MgNiO9P2Sn (Pnma); r2SCAN+U; sizes of spin moments (with spin-orbit coupling, Ni): 1.73 μB; net spin moment (with spin-orbit coupling): 2.00 μB per formula unit
InMnTa6 (Pm-3); DFT-r2SCAN; sizes of spin moments (with spin-orbit coupling, Ta): 0.21 μB; sizes of spin moments (with spin-orbit coupling, Mn): 3.21 μB; net spin moment (with spin-orbit coupling): 0.72 μB per formula unit
Hf2Ni2Ir4B (I4/mmm); DFT-r2SCAN; sizes of spin moments (with spin-orbit coupling, Ni): 0.31 μB
BaNpO2(PO4)·H2O (P21/c); DFT-r2SCAN; sizes of spin moments (with spin-orbit coupling, Np): 1.47 μB